Computed values

In experiments on W (Pm-3n), a = 5.05 Å (β, A15) and the density is 18.97 g/cm³ (A15, 293 K, X-ray).
Q: What does r²SCAN give for β-W?
A: The lattice constant a is 5.053 Å, the density is 18.93 g/cm³, the mean distance to the nearest neighbour is 2.601 Å and the shortest distance between two atoms is 2.527 Å.